formula & symmetry & case & functional & result \\
\hline
Nb$_{3}$WMo$_{3}$ & R3m, No. 160 & biaxial ε$_{∥}$ = +1%, (0001) plane & PET-OMAD-S (machine-learned potential) & strain energy E$_{s}$ 3.392 meV per atom; mean in-plane normal stress in the tension-positive convention 3.227 GPa \\
tetragonal BaTiO$_{3}$ & - & biaxial ε$_{∥}$ = -1.2%, (001) plane & PET-MAD-S 1.6 (machine-learned potential) & strain energy E$_{s}$ 3.225 meV per atom; mean in-plane normal stress in the tension-positive convention -3.291 GPa \\
La$_{5}$YO$_{9}$ & P3m1, No. 156 & biaxial ε$_{∥}$ = +1.5%, (11-20) plane & MACE-MPA-0 (machine-learned potential) & strain energy E$_{s}$ 2.743 meV per atom; mean in-plane normal stress in the tension-positive convention 1.823 GPa \\
Ba2TiSnO6 & P4mm & -1.5% uniaxial strain along [110] & PBEsol & strain energy E$_{s}$ 2.414 meV per atom; uniaxial tensile stress (negative in compression) -3.725 GPa \\
AgIn2Sn2 & I4mm & -2.25% biaxial strain in the (001) plane & SevenNet-0 (machine-learned potential) & strain energy E$_{s}$ 1.538 meV per atom; mean in-plane normal stress in the tension-positive convention -0.448 GPa \\
Sn$_{2}$GeTe$_{3}$ & P-3m1, No. 164 & uniaxially strained by +0.8% along [1-100] & PBE & strain energy E$_{s}$ 0.325 meV per atom; uniaxial tensile stress (negative in compression) 0.478 GPa \\
ZrTa$_{7}$C$_{8}$ & I4/mmm, No. 139 & biaxial ε$_{∥}$ = +1.2%, (001) plane & MACE-MPA-0 (machine-learned potential) & strain energy E$_{s}$ 7.963 meV per atom; mean in-plane normal stress in the tension-positive convention 9.119 GPa \\
Sc$_{2}$InAl$_{3}$N$_{6}$ & Amm2, No. 38 & biaxial ε$_{∥}$ = -2%, (001) plane & PBE & strain energy E$_{s}$ 9.677 meV per atom; mean in-plane normal stress in the tension-positive convention -7.277 GPa \\
2H-WSe$_{2}$ & P6$_{3}$/mmc, No. 194 & (0001) in-plane biaxial strain of +2%, no out-of-plane cell relaxation & optB88-vdW & strain energy E$_{s}$ 11.22 meV per atom; mean in-plane normal stress in the tension-positive convention 4.049 GPa \\
Ga3AlN4 & Pm & -1.2% uniaxial strain along [010] & GFN1-xTB (tight binding) & strain energy E$_{s}$ 0.834 meV per atom; uniaxial tensile stress (negative in compression) -1.737 GPa \\
MnPtNi$_{2}$ & Pmmm, No. 47 & uniaxially strained by -1% along [001] & PET-OMat-S (machine-learned potential) & strain energy E$_{s}$ 0.826 meV per atom; uniaxial tensile stress (negative in compression) -2.107 GPa \\
CdZnSSe & P3m1 & -0.5% biaxial strain in the (0001) plane & PBE & strain energy E$_{s}$ 0.516 meV per atom; mean in-plane normal stress in the tension-positive convention -0.506 GPa \\
Mn$_{3}$Sn & P6$_{3}$/mmc, No. 194 & (0001) in-plane biaxial strain of +1.6%, no out-of-plane cell relaxation & PET-OMat-S (machine-learned potential) & strain energy E$_{s}$ 6.666 meV per atom; mean in-plane normal stress in the tension-positive convention 4.665 GPa \\
C16 Zr$_{2}$Ni & I4/mcm, No. 140 & biaxial ε$_{∥}$ = +1.5%, (100) plane & EAM (force field) & strain energy E$_{s}$ 2.024 meV per atom; mean in-plane normal stress in the tension-positive convention 1.240 GPa \\
Cs$_{2}$FCl & R-3m, No. 166 & (0001) in-plane biaxial strain of +2.4%, no out-of-plane cell relaxation & PBE+D3 & strain energy E$_{s}$ 3.885 meV per atom; mean in-plane normal stress in the tension-positive convention 0.683 GPa \\
PtNi3GeSi3 & Pm & +2.4% biaxial strain in the (001) plane & MACE-MPA-0 (machine-learned potential) & strain energy E$_{s}$ 9.802 meV per atom; mean in-plane normal stress in the tension-positive convention 4.734 GPa \\
ordered Pd$_{2}$Ge$_{0.5}$Si$_{0.5}$ & P-6, No. 174 & biaxial ε$_{∥}$ = -2.25%, (0001) plane & MACE-MPA-0 (machine-learned potential) & strain energy E$_{s}$ 7.163 meV per atom; mean in-plane normal stress in the tension-positive convention -3.482 GPa \\
CsSn$_{2}$Cl$_{5}$ & I4/mcm, No. 140 & biaxial ε$_{∥}$ = +2%, (001) plane & PET-OMat-S (machine-learned potential) & strain energy E$_{s}$ 1.770 meV per atom; mean in-plane normal stress in the tension-positive convention 0.408 GPa \\
4H-SiC & P6$_{3}$mc, No. 186 & uniaxially strained by +1.6% along [1-100] & non-SCC DFTB (tight binding) & strain energy E$_{s}$ 3.542 meV per atom; uniaxial tensile stress (negative in compression) 6.524 GPa \\
ordered Ni$_{3}$Ge$_{0.5}$Si$_{0.5}$ & P4/mmm, No. 123 & biaxial ε$_{∥}$ = -2%, (001) plane & PBEsol & strain energy E$_{s}$ 9.121 meV per atom; mean in-plane normal stress in the tension-positive convention -7.283 GPa \\
SrLa$_{2}$Cu$_{2}$O$_{6}$ & I4/mmm, No. 139 & uniaxially strained by -3% along [100] & SevenNet-l3i5 (machine-learned potential) & strain energy E$_{s}$ 7.654 meV per atom; uniaxial tensile stress (negative in compression) -6.207 GPa \\
ordered Sr$_{0.5}$Ca$_{0.5}$ZrO$_{3}$ & I-42m, No. 121 & +2% strain along [001], no Poisson relaxation & PBEsol & strain energy E$_{s}$ 5.703 meV per atom; uniaxial tensile stress (negative in compression) 6.911 GPa \\
Al$_{3}$B$_{5}$C & Amm2, No. 38 & biaxial ε$_{∥}$ = +3%, (001) plane & PET-OMAD-S (machine-learned potential) & strain energy E$_{s}$ 19.70 meV per atom; mean in-plane normal stress in the tension-positive convention 11.65 GPa \\
Ga$_{2}$Al$_{2}$N$_{3}$As & Pm, No. 6 & +2% strain along [100], no Poisson relaxation & PET-OMAD-S (machine-learned potential) & strain energy E$_{s}$ 4.198 meV per atom; uniaxial tensile stress (negative in compression) 4.888 GPa \\